First-principles data

In the lab, bulk Te (P3121) shows a band gap of 0.34 eV (300 K). Within HISS+SOC, a (010) slab of tellurium (Te) [P212121] (17.0 Å slab) (remark: doubtful) is found to have a theoretical minimum direct band gap of 0.969 eV.
In2Ga2P3As(11-20) [P3m1] (10.1 Å slab) was studied in HISS, where its theoretical minimum direct band gap equals 2.238 eV.
As measured, bulk Bi2Te3 (R-3m) has a smallest direct gap of 0.18 eV. A 2D sheet of bismuth telluride (Bi2Te3) [R3m] (layer count 2) was studied in GW (G0W0 from r²SCAN), where its theoretical minimum direct band gap equals 1.093 eV.
Fr2AgAuCl6(100) [I4/mmm] (7.2 Å slab) was studied in HSE06 hybrid DFT, where its theoretical minimum direct band gap equals 2.662 eV.
Within r²SCAN+rVV10, a sheet of Sn2SSe3 [R-3m] (2 layers) is found to have a theoretical minimum direct band gap of 1.031 eV.
Within PBEsol+D3, a 2D sheet of InSb3STe5 [Cm] (layer count 2) is found to have a theoretical minimum direct band gap of 0.496 eV.
Within HSE06+D3(BJ), MgV2O2F8 [C2/m] is found to have a theoretical minimum direct band gap of 5.441 eV.
Within DFT (PBEsol), a (11-20) slab of rubidium hexafluorohafnate (Rb2HfF6) [P-3m1] (12.2 Å slab) is found to have a theoretical minimum direct band gap of 6.341 eV.